Calculated properties

- SiHN(C(CH3)(NCH3))(CH3) adsorbed on Ru/Si-terminated CsCl-type RuSi(110): RPBE//rev-vdW-DF2 (remark: the same calculation in rev-vdW-DF2 missed its lab check) E_form using CH₄, NH₃, SiH₄ and H₂ gases as references 4.68 eV
- calcium–scandium neutral-atom pair in isolation, lowest electronic state found, relative to the separate atoms: scalar-relativistic MP2 (remark: not checked against measurements) interatomic potential at 2.6 Å 0.976 eV, interatomic potential at 2.8 Å 0.906 eV
- CHNH/γ-TiAl(110) (Al-terminated): rev-vdW-DF2 q_ads (Bader) -1.94 e, adsorption-induced work function change at a coverage of one adsorbate per 1.37 nm² -0.23 eV, highest harmonic vibrational frequency of the adsorbate 3370 1/cm
- gas-phase reaction Zn(C₂H₅)₂ + HCOOH → Zn(C₂H₅)(HCOO) + C₂H₆: transition-state theory with Eckart tunneling on CCSD(T)//ωB97X-D3(BJ) (remark: the same calculation in ωB97M-V missed its lab check on rates; its basis overbinds saddles with such heavy atoms, so the barrier is probably too low) log10 k at 100 °C (high-pressure limit, k in cm³ molecule⁻¹ s⁻¹) -14.9, log10 k at 200 °C (high-pressure limit, k in cm³ molecule⁻¹ s⁻¹) -14.9, log10 k at 300 °C (high-pressure limit, k in cm³ molecule⁻¹ s⁻¹) -14.9, log10 k at 400 °C (high-pressure limit, k in cm³ molecule⁻¹ s⁻¹) -14.8
- orthorhombic NiSi (No. 62), C interstitial, in the lowest form on its migration path: r²SCAN (remark: a rival form or path lies close; not checked against measurements) lowest principal elastic dipole moment (positive sign: defect expands the lattice) 3.2 eV, P_2, elastic dipole tensor eigenvalue with P_1 ≤ P_2 ≤ P_3 (positive for expansion) 7.9 eV, largest principal value of the elastic dipole tensor (positive for lattice expansion) 20.0 eV
- amorphous multicomponent oxide with In, Ga and Zn cations in a mole ratio of 3:1:2, Zn atom (bonded to 4 O; 3.36 Å from the defect) at an O vacancy holding one H (charge +1; as H on metal; the missing O was bonded to 3 In; nearest metals In at 2.1 Å, In at 2.2 Å, In at 2.6 Å, Zn at 3.3 Å and Zn at 3.5 Å): r²SCAN (remark: not checked against measurements; a learned potential made the glass; without the cell's charged background, about 0.2 eV higher per unit of positive charge; with the core hole its sign may differ) initial-state Zn 1s core-level binding energy shift relative to the Zn average in the defect-free film 0.38 eV, initial-state contribution to the Zn 1s binding energy shift, referenced to the same atom with no defect present 0.09 eV
- C2H2 adsorbed on Ru(0001), with a full layer of H in fcc hollows, coverage 0.99 per nm², intact: r2SCAN+rVV10 (remark: at best metastable, as a reacted form is lower in r2SCAN+rVV10; a bond of the surface opens) shortest bond length between an C atom of the adsorbate and an Ru atom of the surface 2.04 Å, shortest bond length between an C atom of the adsorbate and an H atom of the surface 1.11 Å, maximum adsorption-induced C–C bond length change 0.190 Å, largest change in C–H bond distance upon adsorption 0.026 Å
- amorphous Si₃N₄ film surface with NH₂ and NH site densities of 4.3 and 4.3 nm⁻², respectively, reaction N-H* + Hf(NMe2)4 → N-Hf(NMe2)3* + HNMe2 (Hf(NMe2)4 = tetrakis(dimethylamido)hafnium), 1.16 nm² cell, gas at 10 Pa: transition-state theory on HSE06-D3(BJ)//r2SCAN+rVV10 (remark: r2SCAN+rVV10 missed its lab check on sticking probabilities; crowded by its periodic images; its edge-sharing tetrahedra may be unusually reactive; one patch of a glass that a learned potential made; the slab has a lower form) log10 γ (γ = reaction probability per collision) at 250 °C -2.0